[GGA-PBEsol] Ta2O5 in Cmmm, (010) surface, 6.5 Å film: surface energy per unit area = 0.78 J/m²
[GGA-PBE] ilmenite-type CdSnO3 (0001) surface, 10.0 Å slab (remark: doubtful: it includes the strain energy of another functional's geometry): surface energy per unit area = 0.63 J/m²
[SevenNet-0 (machine-learned potential)] CoCuSi2 (100) surface in Pmn2_1, 6.8 Å slab: surface energy per unit area = 1.24 J/m²
[r²SCAN] bcc In (110) surface, 13.4 Å slab (remark: doubtful: it includes the strain energy of another functional's geometry): surface energy per unit area = 0.38 J/m² [expt.: In (I4/mmm): mean surface energy 0.63 J/m² (generally measured just below the melting point)]
[PET-OMAD-S (machine-learned potential)] Li3AuS2 (010) surface in Ibam, 16.9 Å slab: surface energy per unit area = 0.59 J/m²
[PET-OMat-S (machine-learned potential)] NaYAsBr (11-20) surface in R3m, 4.1 Å slab: surface energy per unit area = 0.49 J/m²
[WC] NbW (010) surface in Cmmm, 6.7 Å slab (remark: doubtful: it includes the strain energy of another functional's geometry): surface energy per unit area = 2.99 J/m²
[BLYP] monoclinic CoGe in C2/m, (100) surface, 5.8 Å film (remark: doubtful: it includes the strain energy of another functional's geometry): surface energy per unit area = 1.07 J/m²
[r²SCAN] IrTe2 (010) surface in C2/m, 4.0 Å slab (remark: doubtful: it includes the strain energy of another functional's geometry): surface energy per unit area = 0.80 J/m²
[AM05] GeNiSi (110) surface in F-43m, 9.9 Å slab (remark: doubtful: it includes the strain energy of another functional's geometry): surface energy per unit area = 1.22 J/m²
[SevenNet-0 (machine-learned potential)] Al (110) surface, 5.7 Å slab: surface energy per unit area = 0.73 J/m² [expt.: Al (Fm-3m): mean surface energy 0.98 J/m² (crystal-vapor)]
[PET-OMat-S+D3(BJ) (machine-learned potential)] Lu3Pt2NiBi3 in Imm2, (010) surface, 20.6 Å film: surface energy per unit area = 1.39 J/m²